## (11-20)-oriented Al4AuPd surface in R-3m, thickness t = 4.2 Å
DFT-LDA results
vacuum work function: 4.71 eV

## (1 1 0)-oriented tetragonal lanthanum dicarbide surface in I4/mmm, thickness t = 5.5 Å
GGA-PBE results
vacuum work function: 2.10 eV